Simulation summary

formula; symmetry; system; functional; remark; result
monoclinic Y2La2N3F3; Pm; -; BLYP; doubtful: it includes the strain energy of another functional's geometry; formation energy -2.6 eV per atom
rhombohedral NiPd; R-3m; ε_biax = +0.75% in the (0001) plane; DFT (PBEsol); -; strain normal to the (0001) plane -0.558 %
AlSc4N5; R-3m; -1% biaxial strain in the (0001) plane; DFT (r2SCAN); -; "energy relative to the unstrained cell 3.649 meV/atom; mean in-plane stress, positive in tension -5.531 GPa"
trigonal NbTi5N6; P-3m1; -; rev-vdW-DF2; doubtful: it includes the strain energy of another functional's geometry; formation energy -1.9 eV per atom
cubic AlRh; Pm-3m; in the RhIn lattice; vdW-DF-C09; -; density of states within about 0.2 eV of the Fermi level 0.438 states/eV per atom
tetragonal VAu4O4; I-42m; +1% [001] uniaxial strain; DFT (PBEsol); -; volume 15 Å³ per atom
Ti2TaVSe8; Cmm2; -; DFT (PBE); -; "density of states within about 0.4 eV of the Fermi level 0.510 states/eV per atom; spin polarisation near the Fermi level 35.48 %; largest spin moment on one atom 1.288 μB"
BeGeCTe; R3m; -; rev-vdW-DF2; -; formation energy 0.6 eV per atom
cubic OsMg2H6; Fm-3m; ε_biax = +3% in the (111) plane; HSE06@PBE; -; calculated band gap 4.5 eV
trigonal Ga2AlN3; P-3m1; -; MACE-MPA-0 (machine-learned potential); -; volume 9 Å³ per atom
InS; -; sheet, -0.5% biaxial strain in its plane; PW91; -; ionization energy 5.8 eV
Cd3Zn2O5; I4/mmm; -; MACE-MPA-0 (machine-learned potential); -; formation energy -1.2 eV per atom